First-principles data

4H-SiC, (Ga_Si + C_i) complex, 4H host, nearly Cs-symmetric S = 1/2 center at the silicon k site, net charge 0 by r2SCAN on HSE06 geometries => total carbon spin population 0.77 electrons, total gallium spin population 0.00 electrons, total silicon spin population 0.23 electrons
monoclinic ZrO2 (P21/c), C on O's site next to Hf on Zr's site, charge +3, spin 1/2, on the O site with 3 Zr at a mean 2.09 Å, about C1 symmetry by DD-PBE0 on HSE06 geometries => total carbon spin population 0.52 electrons, total hafnium spin population 0.05 electrons, total oxygen spin population 0.29 electrons, total zirconium spin population 0.14 electrons